{"formula": "CuPt-ordered Ga₀.₅Al₀.₅As", "case": "(112̄0) surface plane, 8.0 Å thick film", "xc": "GGA-PBE", "remark": "doubtful: it includes the strain energy of another functional's geometry", "γ_surf [J m⁻²]": 0.66}
{"formula": "CdZnO2", "sg": "P3m1", "case": "(11-20) surface, 5.2 Å film", "xc": "GGA-PBEsol", "remark": "doubtful: it includes the strain energy of another functional's geometry", "γ_surf [J m⁻²]": 0.97}
{"formula": "fcc Ti", "case": "(001) surface plane, 6.2 Å thick film", "xc": "r²SCAN", "γ_surf [J m⁻²]": 1.78, "measured": "Ti (phase not stated): mean surface energy 1.69 J/m² (at the melting point)"}
{"formula": "Ni₃Pd₂", "sg": "C2/m", "case": "(100) surface plane, 3.7 Å thick film", "xc": "MACE-MPA-0 (machine-learned potential)", "γ_surf [J m⁻²]": 1.76}
{"formula": "4H-Au", "sg": "P63/mmc", "case": "(0001) surface, 16.7 Å film", "xc": "EAM (force field)", "γ_surf [J m⁻²]": 0.78, "measured": "Au (Fm-3m): mean surface energy 1.39 J/m² (at melting point)"}
{"formula": "NbTiSi₄", "sg": "F222", "case": "(110) surface plane, 8.3 Å thick film", "xc": "SevenNet-0 (machine-learned potential)", "γ_surf [J m⁻²]": 1.92}
{"formula": "CuSi₂P₃", "sg": "P3m1", "case": "(112̄0) surface plane, 3.8 Å thick film", "xc": "LDA", "remark": "doubtful: it includes the strain energy of another functional's geometry", "γ_surf [J m⁻²]": 0.73}
{"formula": "YNbPd", "sg": "I4mm", "case": "(110) surface, 6.8 Å film", "xc": "GGA-PBEsol", "γ_surf [J m⁻²]": 1.26}